Q: What does LAK on r2SCAN geometries give for a Zn atom (with a share of the trapped electrons; neighbours O at 1.98 and 2.07 Å; nearest metal Ga at 2.47 Å; 1.25 Å from the defect) at an O vacancy (charge 0; the missing O was bonded to 2 Ga and 1 Zn; nearest metals Zn at 1.3 Å, Ga at 1.5 Å, Ga at 2.9 Å, Ga at 3.2 Å and Ga at 3.3 Å) in amorphous In-Ga-Zn oxide (In:Ga:Zn = 1:4:1) (remark: such values missed their lab check; a learned potential made the glass; the sign means little, as η is near 1)?
A: The ⁶⁷Zn quadrupole coupling constant (C_Q) is -33.8 MHz and the electric-field-gradient (EFG) asymmetry η is 0.93.

Task: estimate the HSE06 on r2SCAN geometries result for a Zn atom (bonded to 4 O at 1.92 to 2.05 Å) in amorphous GaZnO_x (Ga/Zn = 1/1) (defect-free, melt-quenched sample 6) (remark: such values missed their lab check; a learned potential made the glass).
Answer: ⁶⁷Zn quadrupole coupling constant (C_Q) 14.2 MHz

Q: What does DFT (r2SCAN) give for a Zn atom (bonded to 4 O at 1.92 to 2.18 Å) in a-InGaZnO (In:Ga:Zn = 2:1:3) (defect-free, melt-quenched sample 4) (remark: such values missed their lab check; a learned potential made the glass)?
A: The ⁶⁷Zn quadrupole coupling constant (C_Q) is -29.8 MHz and the electric-field-gradient (EFG) asymmetry η is 0.33.

Task: estimate the DFT (r2SCAN) result for a Zn atom (bonded to 4 O at 1.90 to 2.06 Å) in amorphous InZnO_x (In/Zn = 1/2) (defect-free, melt-quenched sample 4) (remark: such values missed their lab check; a learned potential made the glass).
Answer: ⁶⁷Zn quadrupole coupling constant (C_Q) -18.3 MHz and electric-field-gradient (EFG) asymmetry η 0.12

Q: What does HSE06 on r2SCAN geometries give for a Zn atom (bonded to 5 O; 3.58 Å from the defect) at an O vacancy holding one H (charge -1; as H on metal; the missing O was bonded to 1 In, 1 Ga and 1 Zn; nearest metals Ga at 1.8 Å, Zn at 2.5 Å, In at 2.6 Å, Zn at 3.0 Å and In at 3.5 Å) in a-InGaZnO (In:Ga:Zn = 4:2:3) (remark: such values missed their lab check; a learned potential made the glass; it may ionize in a larger cell; metals trap two of the electrons, and in HSE06 such forms are almost never as stable as charge +1; the sign means little, as η is near 1)?
A: The ⁶⁷Zn quadrupole coupling constant (C_Q) is -13.1 MHz.

Q: What does DFT (r2SCAN) give for a Zn atom (bonded to 4 O at 1.94 to 2.11 Å) in amorphous GaZnO_x (Ga/Zn = 1/2) (defect-free, melt-quenched sample 7) (remark: such values missed their lab check; a learned potential made the glass)?
A: The ⁶⁷Zn quadrupole coupling constant (C_Q) is 30.6 MHz and the electric-field-gradient (EFG) asymmetry η is 0.39.

Q: What does HSE06 on r2SCAN geometries give for a Zn atom (neighbours O at 1.98, 2.02, 2.06 and 2.19 Å; H at 1.85 Å; nearest metal Ga at 2.87 Å; 1.75 Å from the defect) at an O vacancy holding two H (charge 0; as two H on metals; the missing O was bonded to 1 In, 2 Ga and 1 Zn; nearest metals Ga at 1.7 Å, Zn at 1.8 Å, In at 2.2 Å, Ga at 3.1 Å and In at 3.7 Å) in amorphous In-Ga-Zn oxide (In:Ga:Zn = 2:1:1) (remark: such values missed their lab check; a learned potential made the glass)?
A: The ⁶⁷Zn quadrupole coupling constant (C_Q) is 20.3 MHz and the electric-field-gradient (EFG) asymmetry η is 0.70.

Task: estimate the HSE06 on r2SCAN geometries result for a Zn atom (bonded to 4 O; 3.05 Å from the defect) at interstitial H (charge +1; as a hydroxyl; nearest metals Zn at 2.4 Å, Zn at 2.5 Å, Zn at 2.7 Å, In at 2.8 Å and Zn at 3.0 Å) in amorphous In-Zn oxide (In:Zn = 1:3) (remark: such values missed their lab check; a learned potential made the glass).
Answer: ⁶⁷Zn quadrupole coupling constant (C_Q) -16.5 MHz

Task: estimate the HSE06 on r2SCAN geometries result for a Zn atom (bonded to 5 O; 2.65 Å from the defect) at an O vacancy holding two H (charge +2; as one H on metal and a hydroxyl; the missing O was bonded to 4 Zn; nearest metals Zn at 1.9 Å, Zn at 1.9 Å, Zn at 2.0 Å, Zn at 2.0 Å and Ga at 3.6 Å) in a-InGaZnO (In:Ga:Zn = 5:1:6) (remark: such values missed their lab check; a learned potential made the glass).
Answer: ⁶⁷Zn quadrupole coupling constant (C_Q) 15.1 MHz

Q: What does LAK on r2SCAN geometries give for a Zn atom (bonded to 4 O; to 3 O without the defect; 3.78 Å from the defect) at an O vacancy with one H 2.5 Å away (charge -1; as H on metal; the missing O was bonded to 1 Ga and 3 Zn; the metals nearest to the vacant site are Ga at 1.6 Å, Zn at 1.6 Å, Zn at 1.7 Å, Zn at 2.5 Å and Ga at 3.2 Å) in amorphous GaZnO_x (Ga/Zn = 1/5) (remark: such values missed their lab check; a learned potential made the glass; metals trap two of the electrons, and in HSE06 such forms are almost never as stable as charge +1)?
A: The ⁶⁷Zn quadrupole coupling constant (C_Q) is 42.2 MHz.

Task: estimate the DFT (r2SCAN) result for a Zn atom (with a share of the trapped electrons; neighbours O at 1.97, 2.05 and 2.12 Å; nearest metal In at 2.60 Å; 2.46 Å from the defect) at interstitial H (charge -1; as a hydroxyl; nearest metals Zn at 2.5 Å, Zn at 2.5 Å, Zn at 2.7 Å, Ga at 2.8 Å and In at 3.1 Å) in a-InGaZnO (In:Ga:Zn = 1:1:2) (remark: such values missed their lab check; a learned potential made the glass; it may ionize in a larger cell; metals trap two of the electrons, and in HSE06 such forms are almost never as stable as charge +1; includes a lasting rearrangement of the glass).
Answer: ⁶⁷Zn quadrupole coupling constant (C_Q) 30.5 MHz and electric-field-gradient (EFG) asymmetry η 0.61

Task: estimate the LAK on r2SCAN geometries result for a Zn atom (neighbours O at 1.98, 2.02, 2.04 and 2.25 Å; H at 1.85 Å; nearest metal In at 3.09 Å; 1.85 Å from the defect) at an O vacancy holding one H (charge -1; as H on metal; the missing O was bonded to 2 In and 1 Zn; nearest metals In at 1.7 Å, Zn at 1.8 Å, In at 2.6 Å, Zn at 2.8 Å and In at 3.0 Å) in amorphous In-Zn oxide (In:Zn = 1:5) (remark: such values missed their lab check; a learned potential made the glass; it may ionize in a larger cell; metals trap two of the electrons, and in HSE06 such forms are almost never as stable as charge +1).
Answer: ⁶⁷Zn quadrupole coupling constant (C_Q) 9.9 MHz and electric-field-gradient (EFG) asymmetry η 0.17

Task: estimate the HSE06 on r2SCAN geometries result for a Zn atom (bonded to 4 O; 3.44 Å from the defect) at an O vacancy holding two H (charge 0; as two H on metals; the missing O was bonded to 2 Ga and 2 Zn; nearest metals Zn at 1.9 Å, Ga at 2.0 Å, Ga at 2.1 Å, Zn at 2.4 Å and Zn at 3.4 Å) in a-InGaZnO (In:Ga:Zn = 1:3:2) (remark: such values missed their lab check; a learned potential made the glass).
Answer: ⁶⁷Zn quadrupole coupling constant (C_Q) 27.9 MHz

Q: What does HSE06 on r2SCAN geometries give for a Zn atom (bonded to 5 O; to 4 O without the defect; 3.53 Å from the defect) at an O vacancy (charge +2; the missing O was bonded to 1 In, 1 Ga and 1 Zn; nearest metals Zn at 1.9 Å, In at 2.2 Å, Zn at 2.5 Å, Ga at 3.1 Å and Zn at 3.4 Å) in non-crystalline InGaZnO4 formed by cooling at 270 kelvin per picosecond (remark: such values missed their lab check; a learned potential made the glass; includes a lasting rearrangement of the glass)?
A: The ⁶⁷Zn quadrupole coupling constant (C_Q) is -23.8 MHz.

Q: What does LAK on r2SCAN geometries give for a Zn atom (bonded to 4 O; 2.88 Å from the defect) at interstitial H (charge -1; as H on metal; nearest metals Zn at 1.7 Å, Ga at 1.9 Å, Zn at 2.1 Å, Ga at 2.4 Å and Zn at 2.9 Å) in a-InGaZnO (In:Ga:Zn = 1:3:6) (remark: such values missed their lab check; a learned potential made the glass; usually not the lowest form at this charge)?
A: The ⁶⁷Zn quadrupole coupling constant (C_Q) is -16.1 MHz.

Q: What does HSE06 on r2SCAN geometries give for a Zn atom (bonded to 3 O; to 5 O without the defect; 3.36 Å from the defect) at interstitial H (charge -1; as H on metal; nearest metals In at 1.8 Å, In at 1.9 Å, Zn at 2.8 Å, Ga at 2.9 Å and Zn at 3.2 Å) in a-InGaZnO (In:Ga:Zn = 5:1:3) (remark: such values missed their lab check; a learned potential made the glass; usually not the lowest form at this charge)?
A: The ⁶⁷Zn quadrupole coupling constant (C_Q) is 44.5 MHz.

Q: What does HSE06 on r2SCAN geometries give for a Zn atom (bonded to 4 O at 1.98 to 2.02 Å) in amorphous In-Zn oxide (In:Zn = 2:1) (defect-free, quenched sample 6) (remark: such values missed their lab check; a learned potential made the glass)?
A: The ⁶⁷Zn quadrupole coupling constant (C_Q) is 21.2 MHz.

Q: What does DFT (r2SCAN) give for a Zn atom (bonded to 4 O at 1.89 to 2.14 Å) in a-InGaZnO (In:Ga:Zn = 2:3:1) (defect-free, melt-quenched sample 8) (remark: such values missed their lab check; a learned potential made the glass)?
A: The ⁶⁷Zn quadrupole coupling constant (C_Q) is 26.1 MHz and the electric-field-gradient (EFG) asymmetry η is 0.69.

Task: estimate the LAK on r2SCAN geometries result for a Zn atom (bonded to 5 O; to 4 O without the defect; 2.47 Å from the defect) at interstitial H (charge -1; as a hydroxyl; nearest metals In at 2.4 Å, Zn at 2.5 Å, In at 2.7 Å, In at 2.9 Å and In at 2.9 Å) in amorphous InZnO_x (In/Zn = 5/1) (remark: such values missed their lab check; a learned potential made the glass; it may ionize in a larger cell; metals trap two of the electrons, and in HSE06 such forms are almost never as stable as charge +1).
Answer: ⁶⁷Zn quadrupole coupling constant (C_Q) -21.2 MHz

Task: estimate the HSE06 on r2SCAN geometries result for a Zn atom (bonded to 4 O; 3.80 Å from the defect) at an O vacancy holding one H (charge -1; as H on metal; the missing O was bonded to 2 In, 1 Ga and 1 Zn; nearest metals Ga at 2.1 Å, In at 2.1 Å, Zn at 2.5 Å, In at 2.5 Å and In at 3.6 Å) in amorphous In-Ga-Zn oxide (In:Ga:Zn = 3:2:1) (remark: such values missed their lab check; a learned potential made the glass; metals trap two of the electrons, and in HSE06 such forms are almost never as stable as charge +1; includes a lasting rearrangement of the glass).
Answer: ⁶⁷Zn quadrupole coupling constant (C_Q) 36.1 MHz

Q: What does HSE06 on r2SCAN geometries give for a Zn atom (bonded to 4 O; 3.54 Å from the defect) at an O vacancy holding one H (charge -1; as H on metal; the missing O was bonded to 1 In, 1 Ga and 1 Zn; nearest metals Ga at 1.8 Å, Zn at 1.9 Å, Zn at 2.5 Å, In at 2.7 Å and Ga at 3.6 Å) in a-InGaZnO (In:Ga:Zn = 2:1:2) (remark: such values missed their lab check; a learned potential made the glass; it may ionize in a larger cell; metals trap two of the electrons, and in HSE06 such forms are almost never as stable as charge +1)?
A: The ⁶⁷Zn quadrupole coupling constant (C_Q) is 26.2 MHz.

Q: What does LAK on r2SCAN geometries give for a Zn atom (bonded to 4 O; 4.00 Å from the defect) at an O vacancy with one H 2.3 Å away (charge -1; as H on metal; the missing O was bonded to 2 Ga and 1 Zn; the metals nearest to the vacant site are Zn at 1.2 Å, Ga at 1.7 Å, Ga at 2.5 Å, Ga at 3.0 Å and Ga at 3.1 Å) in amorphous GaZnO_x (Ga/Zn = 2/1) (remark: such values missed their lab check; a learned potential made the glass; metals trap two of the electrons)?
A: The ⁶⁷Zn quadrupole coupling constant (C_Q) is 52.5 MHz.

Task: estimate the HSE06 on r2SCAN geometries result for a Zn atom (neighbours O at 1.94, 1.99, 2.01, 2.04 and 2.41 Å; nearest metal Ga at 2.77 Å; 3.93 Å from the defect) at interstitial H (charge +1; as a hydroxyl; nearest metals Ga at 2.5 Å, Ga at 2.6 Å, Ga at 2.6 Å, Ga at 2.7 Å and Ga at 3.3 Å) in amorphous Ga-Zn oxide (Ga:Zn = 5:1) (remark: such values missed their lab check; a learned potential made the glass; includes a lasting rearrangement of the glass).
Answer: ⁶⁷Zn quadrupole coupling constant (C_Q) -14.8 MHz and electric-field-gradient (EFG) asymmetry η 0.86

Task: estimate the HSE06 on r2SCAN geometries result for a Zn atom (bonded to 4 O; 3.38 Å from the defect) at an O vacancy holding two H (charge 0; as two H on metals; the missing O was bonded to 1 In and 2 Zn; nearest metals Zn at 2.0 Å, In at 2.0 Å, Zn at 2.3 Å, In at 3.2 Å and Ga at 3.5 Å) in a-InGaZnO (In:Ga:Zn = 3:1:2) (remark: such values missed their lab check; a learned potential made the glass).
Answer: ⁶⁷Zn quadrupole coupling constant (C_Q) -32.2 MHz